Computed values

Pt3Ni4Ge4 (P3m1), neutral Ni vacancy (next to 6 Ge, 3 Ni and 4 Pt), 33-atom cell by DFT (r2SCAN) -> average nearest-neighbor outward relaxation at the defect site -0.013 Å, maximum host-atom displacement Δr_max 0.116 Å
Al1 C2 Mn4 Sn1 (P6̄m2, hexagonal), V(Al) (q = 0), supercell of 32 atoms by DFT (r2SCAN) (remark: not the ground state) -> average nearest-neighbor outward relaxation at the defect site 0.002 Å, maximum host-atom displacement Δr_max 0.037 Å
Cu2 Yb1 (P6₃/mmc, hexagonal), V(Yb) (q = 0), supercell of 36 atoms by DFT (r2SCAN) -> average nearest-neighbor outward relaxation at the defect site -0.022 Å, maximum host-atom displacement Δr_max 0.490 Å
Al1 Pt1 Zn2 (P6₃/mmc, hexagonal), Al(Zn) (q = 0), supercell of 32 atoms by DFT (r2SCAN) -> average nearest-neighbor outward relaxation at the defect site 0.015 Å, maximum host-atom displacement Δr_max 0.106 Å
ordered Si₀.₅Ge₀.₂₅Sn₀.₂₅ (P3̄m1, trigonal), V(Si) (q = 0) (next to 3 Ge and 1 Si), supercell of 32 atoms by DFT (r2SCAN) -> average nearest-neighbor outward relaxation at the defect site -0.007 Å, maximum host-atom displacement Δr_max 0.340 Å
ordered W₀.₅Mo₀.₅Rh (I4/mmm, tetragonal), Mo(W) (q = 0), supercell of 32 atoms by DFT (r2SCAN) -> average nearest-neighbor outward relaxation at the defect site 0.000 Å, maximum host-atom displacement Δr_max 0.007 Å
Co2 Hf3 Ni2 Si5 (Pmm2, orthorhombic), Si(Co) (q = 0) (next to 2 Hf and 6 Si), supercell of 24 atoms by DFT (r2SCAN) -> average nearest-neighbor outward relaxation at the defect site 0.183 Å, maximum host-atom displacement Δr_max 0.457 Å
As1 In4 N2 P1 (P3m1, trigonal), V(In) (q = 0) (next to 3 N), supercell of 32 atoms by DFT (r2SCAN) -> average nearest-neighbor outward relaxation at the defect site 0.281 Å, maximum host-atom displacement Δr_max 0.377 Å